| Crystal | Space group | System | Method | Remark | Result |
|---|---|---|---|---|---|
| BiO6Sc3 | R3, #146 | - | PBEsol | - | lattice constant a 5.499 Å; lattice constant c 14.35 Å; density 5.830 g/cm³; mean distance to the nearest neighbour 2.092 Å; mean distance from Sc to its 6 nearest neighbours 2.127 Å |
| (010) MgSe3Zn2 surface | Imm2, #44 | 6.1 Å film | r2SCAN | - | mean distance to the nearest neighbour 2.420 Å; distance between the film's outermost nuclei 4.434 Å; shortest distance between two atoms 2.385 Å |
| Br12LiNaNb2 | Pc, #7 | sheet, 1 layer | PBE | doubtful | mean electron mass 1.60 m_e |
| PtPdGeSi | Pmn21 | (100) surface, 3.6 Å film | PW91 | - | density of states within about 0.2 eV of the Fermi level 0.558 states/eV per atom |
| C2Na2Pt | P-3m1, #164 | - | HSE06@PBE | - | computed smallest direct gap 1.066 eV |
| ZnSiN2 | P3m1 | (11-20) surface, 9.1 Å film | HSE06@PBE | - | ionization energy 6.1 eV |
| (311) antifluorite disodium telluride surface | - | 8.7 Å film | rSCAN | doubtful: it includes the strain energy of another functional's geometry | surface energy 0.5 J/m2 |
| (001) CoPd surface | C2/m, #12 | 17.5 Å film | PBEsol | - | work function 4.9 eV |
| AlInO3 | Cm, #8 | Sn at the In position (4-fold site), 25% Sn | PBEsol | - | lattice constant a 12.08 Å; lattice constant b 3.136 Å; lattice constant c 5.963 Å; mean distance from the doped site to its 4 nearest neighbours 2.054 Å; change in volume per atom 0.638 % |
| AlGaN3Sc | P3m1, #156 | Cd at the Ga position (site 2 of 2), 1 in 6 | MACE-MPA-0+D3(BJ) (machine-learned potential) | - | substitution energy 2.6 eV |
| (001) B1 lead(II) selenide surface | - | 18.3 Å film | RPBE | doubtful: it includes the strain energy of another functional's geometry | surface energy 0.1 J/m2 |
| (11-20) LaY surface | P3m1, #156 | 3.7 Å film | SevenNet-0 (machine-learned potential) | - | surface energy 0.6 J/m2 |
| (100) GeN2OSi surface | P21, #4 | 14.4 Å film | PBEsol | - | mean distance to the nearest neighbour 1.697 Å; distance between the film's outermost nuclei 12.95 Å; shortest distance between two atoms 1.618 Å |
| C4Cr3Nb | C2/m, #12 | - | PBE | - | net moment 0.5 μB/atom |
| ordered GeTe0.5S0.5 | - | sheet | PBE0@PBE | - | computed band gap 2.2 eV |
| MoNbS4 | C2/m, #12 | - | PBE+D3(BJ) | doubtful | density of states within about 0.4 eV of the Fermi level 0.448 states/eV per atom |
| As3NNb4 | C2, #5 | - | r2SCAN | - | energy of formation -0.6 eV/atom |
| β-TeO2 | Pbca | sheet, 1 layer | PBE+D3(BJ) | - | ionization energy 6.0 eV |
| Janus SnSSe | P3m1 | sheet, 3 layers | PBE+D3(BJ) | - | mean distance to the nearest neighbour 2.642 Å; height between the outermost atoms 14.97 Å; mean spacing of the layers 5.947 Å |
| BiBr4I2In | P1, #1 | - | rVV10 | - | lattice constant a 7.133 Å; lattice constant b 7.186 Å; lattice constant c 7.560 Å; density 5.147 g/cm³; mean distance to the nearest neighbour 2.834 Å; mean spacing of the layers 6.492 Å |
| SnGeO4 | P-421m | - | PBE | - | computed widest gap near the Fermi level 0.866 eV; computed gap between filled and empty levels 0.866 eV |
| (10-10) Cu5Pt surface | P-3m1, #164 | 4.5 Å film | r2SCAN | - | density of states within about 0.2 eV of the Fermi level 0.404 states/eV per atom |
| WTiC2 | R-3m | - | PBE | - | energy of formation -0.5 eV/atom |
| GaInNSb | P3m1, #156 | - | MACE-MPA-0 (machine-learned potential) | - | volume 22 Å³/atom |
| (11-20) AlAs2Ga2P surface | P3m1, #156 | 4.0 Å film | PBE | doubtful: it includes the strain energy of another functional's geometry | surface energy 0.5 J/m2 |
| BiSb3Se3Te3 | Cm, #8 | neutral Sb vacancy (site 1 of 3), 30-atom cell, from the pure elements | PET-MAD-S 1.6+D3(BJ) (machine-learned potential) | - | defect formation energy 1.7 eV |
| (001) rock-salt scandium monocarbide surface | - | 9.3 Å film | r2SCAN | - | mean distance to the nearest neighbour 2.310 Å; distance between the film's outermost nuclei 6.973 Å; shortest distance between two atoms 2.293 Å |
| (010) AsGa2In3P4 surface | Imm2, #44 | 6.1 Å film | r2SCAN | - | electron affinity 4.8 eV |
| GeO6SnZn2 | R3, #146 | neutral Ge vacancy, 40-atom cell | PBEsol | - | mean outward shift of the defect site's first shell of neighbours 0.174 Å; largest shift of a host atom 0.385 Å |
| cobalt distannide (CoSn2) | I4/mcm, #140 | (101) face, 6.1 Å film | PBEsol | - | work function 4.3 eV |
| Ba2O6TiZr | Fm-3m, #225 | Bi at the Zr position, 1 in 4 | MACE-MPA-0 (machine-learned potential) | - | substitution energy 7.3 eV |
| GaSe | - | neutral Ga vacancy in a sheet, 32-atom cell | PBEsol | - | height between the outermost atoms 3.907 Å; mean outward shift of the defect site's first shell of neighbours -0.366 Å; largest shift of a host atom 0.849 Å |